DFT results

| Formula | Space group | System | Theory | Calculated bandgap energy [eV] |
|---|---|---|---|---|
| In3PSb2 | I-4m2 | +1% biaxial strain in the (001) plane | PBE+D3(BJ) | 0.00 |
| GeS7SbY3 | P3m1 | using the GeBi3SbS7 cell parameters | HSE06 hybrid DFT | 1.70 |